First-principles data

formula; case; theory; remark; ⁷⁵As A-tensor principal value closest to zero [MHz]; ⁷⁵As hyperfine principal component A2 (ordered by magnitude) [MHz]; ⁷⁵As principal hyperfine coupling constant of largest magnitude [MHz]
4H-SiC; As–F defect pair (As_Si–F_C), 4H polytype, charge +1, spin 1/2, on the hexagonal site of Si and the quasi-cubic site of C, about C1 symmetry, nucleus: As with 3 C at 1.96 to 2.00 Å, part of the defect, 3.16 Å from the atom with the most spin; hybrid DFT (HSE06); "the isotropic part lacks core polarization; in a test radical the isotropic part was over 25% off the all-electron value"; 759; 783; 839